Calculated properties

La-doped wurtzite Al0.67Sc0.33N with La on 8.33% of cation sites, (0001) thin film under +1% biaxial strain, one quasirandom Al28Sc16La4N48 supercell | r2SCAN+rVV10 | effective coordination number of N 3.6 | mean bond length around N 1.979 Å
(Ca, Si) co-doped layered hexagonal AlN with 8.33% Ca and 8.33% Si on the cation sites, layers held flat, epitaxially strained to the (0001) plane of the wurtzite phase at +2% biaxial strain, single Al40Ca4Si4N48 SQS | r2SCAN+rVV10 | effective coordination number of N 3.7 | mean bond length around N 1.872 Å
magnesium- and hafnium-codoped wurtzite AlN, with 25% and 25% of cation sites occupied, respectively, zero external stress, random alloy modelled by one Al24Mg12Hf12N48 SQS | r2SCAN+rVV10 | effective coordination number of N 3.8 | mean bond length around N 1.970 Å
zinc- and titanium-codoped wurtzite AlN, with 8.33% and 8.33% of cation sites occupied, respectively, zero external stress, random alloy modelled by one Al40Zn4Ti4N48 SQS | r2SCAN+rVV10 | effective coordination number of N 3.9 | mean bond length around N 1.900 Å
wurtzite Al0.67Sc0.33N with In on 4.17% of the cation sites, stress-free, one quasi-random Al30Sc16In2N48 cell | r2SCAN+rVV10 | effective coordination number of N 3.8 | mean bond length around N 1.954 Å
calcium- and hafnium-codoped wurtzite AlN, with 16.7% and 16.7% of cation sites occupied, respectively, (0001) thin film under -3% biaxial strain, one quasirandom Al32Ca8Hf8N48 supercell | r2SCAN+rVV10 | effective coordination number of N 3.5 | mean bond length around N 1.924 Å
rock salt Al0.75Sc0.25N with Si on 18.8% of the cation sites and compensating vacancies on 6.25% of the cation sites, stress-free, one quasi-random Al24Sc12Si9N48 cell | r2SCAN+rVV10 | effective coordination number of N 4.9 | mean bond length around N 2.015 Å
aluminum-doped Ga0.75Sc0.25N, rocksalt phase, doping level 8.33% of cation sites, zero external stress, random alloy modelled by one Ga32Sc12Al4N48 SQS | r2SCAN+rVV10 | effective coordination number of N 5.9 | mean bond length around N 2.132 Å
calcium- and hafnium-codoped wurtzite GaN, with 16.7% and 16.7% of cation sites occupied, respectively, (0001) thin film under -2% biaxial strain, one quasirandom Ga32Ca8Hf8N48 supercell | r2SCAN+rVV10 | effective coordination number of N 3.6 | mean bond length around N 1.980 Å
wurtzite Al0.83Sc0.17N with La on 4.17% of the cation sites, stress-free, one quasi-random Al38Sc8La2N48 cell | r2SCAN+rVV10 | effective coordination number of N 3.7 | mean bond length around N 1.925 Å
aluminum-doped zinc blende Ga0.75Sc0.25N, 50 at.% on the cation sublattice, zero external stress, random alloy modelled by one Al24Sc12Ga12N48 SQS | r2SCAN+rVV10 | effective coordination number of N 3.9 | mean bond length around N 1.947 Å
polar orthorhombic HfO2 (space group Pca2_1) with 12.5% of the cations replaced by Ta and 6.25% of the anions replaced by N, zero external stress, random alloy modelled by one Hf28Ta4O60N4 SQS | r2SCAN+rVV10 | effective coordination number of N 3.8 | mean bond length around N 2.098 Å
planar-constrained hexagonal h-Al0.75Sc0.25N with 8.33% of the cations replaced by Lu, zero external stress, random alloy modelled by one Al32Sc12Lu4N48 SQS | r2SCAN+rVV10 | effective coordination number of N 4.5 | mean bond length around N 2.018 Å
wurtzite GaN with Zn on 8.33% of the cation sites and Si on 8.33% of the cation sites, (0001) film at 0% biaxial strain, one quasi-random Ga40Zn4Si4N48 cell | r2SCAN+rVV10 | effective coordination number of N 3.8 | mean bond length around N 1.922 Å
planar-constrained hexagonal h-Al0.75Sc0.25N with 8.33% of the cations replaced by Y, epitaxially strained to the (0001) plane of the wurtzite phase at -1% biaxial strain, single Al32Sc12Y4N48 SQS | r2SCAN+rVV10 | effective coordination number of N 3.3 | mean bond length around N 1.880 Å
zinc blende Al0.75Sc0.25N with Mg on 6.25% of the cation sites and compensating vacancies on 2.08% of the N sites, stress-free, one quasi-random Al33Sc12Mg3N47 cell | r2SCAN+rVV10 | effective coordination number of N 3.9 | mean bond length around N 1.939 Å